[DFT-PBEsol] ordered Cd0.2Zn0.8Te (space group Cm), (010) facet, thickness t = 8.7 Å: electron affinity = 3.5 eV
[r2SCAN+D3(BJ)-ATM] ordered Hg0.5Zn0.5S (space group Pmc21), (010) facet, thickness t = 20.7 Å: electron affinity = 4.7 eV
[HSEsol] Sr3Cd2P4 (space group C2/m), (010) surface, 6.4 Å film (remark: doubtful: the cells may differ in a second way, such as a distortion that only some of them made, so their differences needn't come from the stated change): electron affinity = 3.4 eV
[HSE06+D3(BJ)] Nb3SBr7 (space group P3m1), nanosheet, 1 monolayer (remark: doubtful): electron affinity = 4.9 eV
[HISS] ordered In0.5Ga0.5Te (space group I4/mcm), (101) facet, thickness t = 5.2 Å: electron affinity = 4.1 eV
[DFT-r2SCAN] chalcopyrite In0.5Ga0.5As, (110) facet, thickness t = 6.2 Å: electron affinity = 4.5 eV
[HSE12s] SrAu2SnSe4 (space group I222), (010) facet, thickness t = 11.8 Å: electron affinity = 4.0 eV
[HISS] CaCl2, film, in (101) orientation,, approx. thickness 14 Å, I instead of the outermost Cl: electron affinity = 2.2 eV
[DFT-r2SCAN] ordered Sn0.5Ge0.5O2 (space group C2/m), (001) facet, thickness t = 7.4 Å: electron affinity = 5.5 eV
[sX-LDA] ZrPtSSe3 (space group Cm), nanosheet, 2-layer (remark: doubtful): electron affinity = 5.1 eV
[DFT-HSE06] PbClI (space group P3m1), sheet, 2 layers (remark: doubtful): electron affinity = 3.6 eV
[r2SCAN+D3(BJ)-ATM] Ba2CdTeO6 (space group Fm-3m), (110) facet, thickness t = 8.8 Å: electron affinity = 4.5 eV
[DFT-HSE06] ScPo (space group P63/mmc), (11-20) facet, thickness t = 8.0 Å (remark: doubtful: this k-mesh is coarse for a metal): electron affinity = 3.3 eV
[HISS] Pb5SSe2Te2 (space group I4mm), (100) facet, thickness t = 9.3 Å: electron affinity = 3.6 eV
[optPBE-vdW] Cs5HF4 (space group I4/m), (110) facet, thickness t = 13.4 Å: electron affinity = 1.5 eV
[rVV10] PtSSe (space group C2/m), nanosheet, 1 monolayer: electron affinity = 4.7 eV
[DFT-HSE06] MgCdSTe (space group R3m), (11-20) surface, 8.6 Å film: electron affinity = 3.5 eV
[DFT-HSE06] Mg3ZnO4 (space group Imm2), (100) surface, 3.5 Å film: electron affinity = 2.3 eV
[optB88-vdW] Ca2MnI6 (space group R-3), nanosheet, 2-layer: electron affinity = 4.2 eV
[r2SCAN+D3(BJ)] CdSnSeTe (space group R3m), sheet, 1 layer (remark: doubtful): electron affinity = 4.5 eV
[DFT (LDA)] Cd3S2Te (space group P63mc), (10-10) surface, 3.7 Å film: electron affinity = 4.1 eV
[HISS+SOC] HfTiSSe3 (space group Pm), nanosheet, 1 monolayer (remark: doubtful: this k-mesh is coarse for a metal): electron affinity = 5.2 eV
[vdW-DF2] InGa2AlO6 (space group C2/c), (010) facet, thickness t = 9.0 Å: electron affinity = 5.8 eV
[HISS] hexagonal Y2O3 (space group P-3m1), (10-11) facet, thickness t = 11.1 Å: electron affinity = 1.2 eV; vs lab value: Y2O3 (Ia-3): electron affinity = 1.84 eV
[DFT-HSE06] ordered Sc0.5Ga0.5N (space group Cm), (010) facet, thickness t = 6.7 Å: electron affinity = 2.1 eV
[PBEsol+D3(BJ)] AgGaP2S6 (space group C2), nanosheet, 2-layer: electron affinity = 4.6 eV
[HSEsol] ordered In0.8Ga0.2N (space group Imm2), (100) facet, thickness t = 3.4 Å: electron affinity = 3.8 eV
[optPBE-vdW] TlI3 (space group Pnma), (001) facet, thickness t = 4.8 Å: electron affinity = 4.2 eV
[DFT-r2SCAN] Ac2SiBr2, sheet: electron affinity = 4.0 eV
[DFT-HSE06] BaAu2VSe4 (space group I222), (010) facet, thickness t = 7.8 Å (remark: doubtful: this k-mesh is coarse for a metal): electron affinity = 4.5 eV
[DFT-PBEsol] MoSSe, nanosheet (remark: doubtful): electron affinity = 4.4 eV
[DFT-r2SCAN] RhNbO4, film, in (001) orientation,, ca. 13 Å thick, in the ordered crystal's own setting, outermost O sites occupied by S: electron affinity = 5.6 eV